DFT results

Crystal	Symmetry	System	Method	Remark	Result	experimental value
ordered CdTe0.2Se0.8	P3m1	-	r²SCAN	-	rigidity modulus 15 GPa; Young's modulus (Y) 40 GPa	-
Mg6SiO8	Fm-3m	-	r²SCAN, harmonic	-	r2SCAN frequency of the lowest optical mode at Γ (negative values denote imaginary frequencies) 221 1/cm; max. phonon frequency at q = 0 (r2SCAN, without NAC) 664 1/cm; lowest cell-doubling phonon frequency (r2SCAN, negative if imaginary) 155 1/cm; frequency of the most unstable phonon mode from r2SCAN (negative, or 0 if all modes are stable) 0 1/cm; maximum phonon frequency (r2SCAN) 806 1/cm; centre of gravity of the r²SCAN vibrational density of states 437 1/cm	-
Pb2O3	P21/c	-	r²SCAN	-	density ρ 9.80 g/cm3; signed distance to the hull of all other phases (positive above) 6 meV atom⁻¹; atomization energy per atom 3.90 eV per atom	density 10.05 g/cm³ (monoclinic)
A15 SnMo3	-	-	OFR2	-	calculated band-gap energy 0.00 eV	-
Tm5Co2Ag	I4/mcm	(001) surface	r²SCAN	-	E_vac − E_F 3.13 eV	-
half-Heusler RhScTe	-	-	r²SCAN	-	structural energy difference, ZrBeSi prototype minus this structure 343 meV atom⁻¹	-
nickeline (NiAs)	P63/mmc	(10-10) surface, no spin	r²SCAN+rVV10	-	E_surf 1.17 J/m^2	-
Ti3AlC2	P63/mmc	-	r²SCAN	-	ΔH_f -0.88 eV per atom	-
OsPr3Si(131)	Fmmm	-	r²SCAN	-	E_vac − E_F 2.90 eV	-
Ag2CaGe2	I4/mmm	-	r²SCAN	-	rigidity modulus 33 GPa; Young's modulus (Y) 86 GPa	-
CoV8(110)	I4/mmm	-	r²SCAN	-	E_surf 2.64 J/m^2	-
TlSr2CaCu2O7	P4/mmm	-	r²SCAN	-	net magnetic moment μ 0.00 μ_B/atom	-
AlAu2Ca2	C2/c	-	r²SCAN	-	net magnetic moment μ 0.00 μ_B/atom	-
CaMo2O4	I-4m2	-	HSE06	-	volume 12.0 Å3/atom	-
LiAlGeS4	I-4	-	AFQMC on cohesion (against r²SCAN)	-	AFQMC correction to E_coh 0.10 eV per atom	-
RbCaCl3	R-3c	-	r²SCAN+rVV10	-	net magnetic moment μ 0.00 μ_B/atom	-
Bi2GeTe4	R-3m	-	optB86b-vdW	-	net magnetic moment μ 0.00 μ_B/atom	-
Mn2Co2MgO8	Imm2	-	r²SCAN+U	-	net magnetic moment μ 0.00 μ_B/atom	-
CrN2	P6_3/mmc	-	r²SCAN	-	net magnetic moment μ 0.00 μ_B/atom	-
Ga4V2Sc	I4/mmm	-	r²SCAN	-	ΔH_f -0.51 eV per atom	-
K2ZrO3	Pnma	-	r²SCAN	-	net magnetic moment μ 0.00 μ_B/atom	-
TaAu2	P6/mmm	(11-22) surface	r²SCAN	-	E_vac − E_F 4.80 eV	-
Sr2Ca2Sb2O	I4/mmm	-	diffusion Monte Carlo on cohesion (with LDA's fixed nodes)	-	DMC atomization energy per atom 3.99 eV per atom	-
mullite-type Al2Fe2Bi2O9	-	-	r²SCAN+U	-	density ρ 6.34 g/cm3; signed distance to the hull of all other phases (positive above) 17 meV atom⁻¹	-
orthorhombic Cr2Mo3O12	Pbcn	-	r²SCAN+DMFT on the frontier bands at 600 K	-	instantaneous on-site magnetic moment along a single axis from dynamical mean-field theory applied to the frontier bands 2.99 μB	-
VHfO4	P2/c	-	r²SCAN	the magnetic order is undecided	net magnetic moment μ 0.00 μ_B/atom	-
Na2ZnGeO4	Pc	-	r²SCAN	-	bulk elastic modulus 78 GPa	-
YAl7N8	Cm	-	AFQMC on cohesion (against r²SCAN)	-	AFQMC correction to E_coh 0.05 eV per atom	-
Ru2ThGe2(001)	I4/mmm	-	r²SCAN	-	E_vac − E_F 2.84 eV	-
FeRh3	P-6m2	double counting: fixed, kelvin: 600	r²SCAN+DMFT at 600 K with a fixed double counting	-	magnetic-ion share of the DMFT DOS at the gap edge where that share is smaller (0 if gapless or if a wide band sets the gap) 0.00 %	-
Cs2Te2	Pbam	-	G₀W₀@r²SCAN (with r²SCAN's spin-orbit coupling added)	-	calculated spin-orbit-corrected G0W0 minimum direct gap 2.56 eV; calculated offset of the smallest direct gap above the band gap in G0W0 with SOC 0.07 eV	-
Pt5Rh	P4/mmm	spin-unpolarized	r²SCAN	-	volume 15.0 Å3/atom	-